Within harmonic transition-state theory on rev-vdW-DF2, the dissociation of adsorbed CH₃C(O)CC(CH₃)O into adsorbed CH₃CCC(CH₃)O and O on Mo(110) (remark: this method missed its lab check on barriers) is found to have a log10 k_fwd (s⁻¹) at 200 °C of 9.8, a log10 k_fwd (s⁻¹) at 300 °C of 10.3, a log10 k_fwd (s⁻¹) at 400 °C of 10.7 and a base-10 logarithm of the per-site reverse rate constant in s⁻¹ at 300 °C and unit coverages of -4.9.

Within DFT-PBEsol, the band of the antisymmetric N-H stretch of weakly hydrogen-bonded NH2 bonded to Si (one mode per cell) at the reacting site after the step N-H* + SiMe3(NMe2) → N-SiMe3* + HNMe2 on Si(100)-(2×1) with coadsorbed NH₂ and H (one pair per dimer, all NH₂ along one edge of the dimer row) (in-plane cell area of 1.2 nm²) (remark: the product may have lower forms) is found to have a d_avg of the bonds involved in the stretching mode of 1.024 angstrom.

SiHCl(ads) → SiH(ads) + Cl(ads) on Si-terminated tetragonal MoSi₂(112) was studied in harmonic transition-state theory on RPBE//rev-vdW-DF2, where its log10 k_fwd (s⁻¹) at 200 °C equals 9.5, its log10 k_fwd (s⁻¹) at 300 °C equals 10.0 and its log10 k_fwd (s⁻¹) at 400 °C equals 10.4.

Within ωB97X-D3(BJ), gaseous AlHCl2⁺ (doublet, cation of: dichlorohydridoaluminium) is found to have a zero point energy (ZPE) of 0.164 eV.

an adlayer of atomic Si on Si-terminated MnP-type RhSi(011) (axes b < a < c) (in-plane cell area 1.58 nm²) was studied in rev-vdW-DF2 (remark: not checked against measurements; lies above a mixture of thinner and denser layers in rev-vdW-DF2), where its average formation energy per adsorbate at a coverage of 5.1 nm⁻², relative to gas-phase SiH₄ and H₂ equals -0.35 eV.

Within HSE06-D3(BJ)//r2SCAN+rVV10, the reaction Ru(PhEt)(Et-chd·H)* + H2 → RuH(PhEt)* + Et-chd·H2 on amorphous SiO2 with 4.1 OH per nm², carrying the product of O-H* + Ru(PhEt)(Et-chd) → O-Ru(PhEt)(Et-chd·H)* (1.45 nm² cell) (remark: not checked against measurements; a higher saddle may lie on the way; a lower path may exist; one patch of a glass that a learned potential made; the precursor's own reaction is doubtful; the slab has a lower form) is found to have an activation barrier from the adsorbed state of 0.56 eV and a transition-state energy referenced to the reactants at infinite separation of 0.47 eV.

Within optB88-vdW//rev-vdW-DF2, the reaction Cu(hfac)2(g) + 3 Al(CH3)3(g) → CuAl(s) + 2 Al(hfac)(CH3)2(g) + 5 CH3(g) (hfac: hexafluoroacetylacetonate) (remark: this method missed its lab check, putting depositions too far uphill) is found to have a reaction energy without zero-point or thermal corrections of 3.53 eV, a reaction free energy ΔG(T = 200 °C, pi = 1 bar for each gas) of 1.37 eV, a reaction free energy ΔG(T = 300 °C, pi = 1 bar for each gas) of 0.99 eV and a reaction free energy ΔG(T = 400 °C, pi = 1 bar for each gas) of 0.62 eV.

the reaction SiI2OCH(CH2N(CH3)2)(CH3)* → SiIOCH(CH2N(CH3)2)(CH3)* + I* on Ni-terminated δ-Ni2Si(100) (axes b < a < c) was studied in optB88-vdW//rev-vdW-DF2 (remark: the same calculation in rev-vdW-DF2 missed its lab check), where its energy barrier for the surface reaction from the adsorbed initial state equals 0.12 eV.